Calculated properties

With r2SCAN, we obtain for RhAsTe [No. 29] a calculated VBM–CBM gap of 0.61 eV. With PBEsol, we obtain for Ga_In in InAg3Mg4 [No. 123] (sublattice concentration 1/4) a density of states within about 0.4 eV of the Fermi energy of 0.274 states/eV per atom. Calculations on InCuSeS [No. 1] with B3LYP+SOC yield a volume per atom of 24.5 A^3/atom. With HSE06, we obtain for MoP2 [No. 36] a density of states within about 0.4 eV of the Fermi energy of 0.123 states/eV per atom. Calculations on a Ca2NH(11-20) slab [No. 166] (10.6 Å thick layer) with r2SCAN yield an EA of 1.38 eV. Calculations on an InPt4(001) slab [No. 74] (6.9 Å thick layer) with rev-vdW-DF2 yield a calculated VBM–CBM gap of 0.00 eV. Calculations on neutral B_i in SnAgMg [No. 139] (simulation box of 30 atoms) with PBEsol yield a density of states within about 0.4 eV of the Fermi energy of 0.366 states/eV per atom. Calculations on a neutral Al-on-Mo antisite in TiNbMoAl5 [P4/mmm] (32-atom cell) with BEEF-vdW yield a density of states within about 0.4 eV of the Fermi energy of 0.535 states/eV per atom. Calculations on P_S (5-fold site) in AlRbS2 [No. 40] (sublattice concentration 1/16) with PBEsol+D3(BJ) yield a calculated largest Eg near the Fermi energy of 2.216 eV and a calculated highest occupied to lowest unoccupied eigenvalue gap of 0.735 eV. Calculations on Ni substituting for Pd in Pd6Cu2B [Fm-3m] (1 in 24) with PBEsol yield a substitution energy of 0.41 eV. Calculations on a neutral Cu-on-W antisite (12-fold site) in W2RuCuAl4 [Pmm2] (32-atom cell, from the pure elements) with AM05 (remark: doubtful: it includes the strain energy of another functional's geometry) yield a formation enthalpy of -0.25 eV. Calculations on neutral Ge_Si (site 6 of 8) in SnGeSi8 [No. 1] (30-site supercell, all Δμ = 0 relative to the elemental phases) with vdW-DF-cx (remark: doubtful: it includes the strain energy of another functional's geometry) yield a formation enthalpy of 0.07 eV. Calculations on an InAgGeO4(100) slab [No. 82] (8.1 Å thick layer) with SevenNet-l3i5 (machine-learned potential) yield an E_surf of 0.66 J m-2. With HSE06, we obtain for neutral V_Bi in BiCa2As [No. 123] (simulation box of 32 atoms) a density of states within about 0.4 eV of the Fermi energy of 0.352 states/eV per atom. With PET-OMAD-S (machine-learned potential), we obtain for Al2CuAu4Mg [No. 166] a lowest zone-center optical phonon frequency (negative if imaginary) of 36.96 cm-1. With GAM, we obtain for La4TeSe2S5 [No. 1] a mixing energy relative to La4Se3S5 and La4Te3S5 in the P1 structure of 19.15 meV/atom.